DFT results

Hf2TiNbN4 (space group I-4m2), (100) surface, 8.8 Å film by DFT (r2SCAN) -> surface energy 1.5 J/m²
Ru5Ir4 (space group I4/mmm), (100) surface, 4.0 Å film by PET-MAD-S 1.6 (machine-learned potential) -> surface energy 3.0 J/m²
hcp gold (11-20) surface, 7.2 Å thick film by PET-OMat-S (machine-learned potential) -> surface energy 0.8 J/m² [measured: Au (Fm-3m): mean surface energy 1.4 J/m² (solid-vapor)]
Al2 Au2 Zn1 (010) surface (space group Pmmn), 6.5 Å thick film by DFT-PBEsol -> surface energy 1.1 J/m²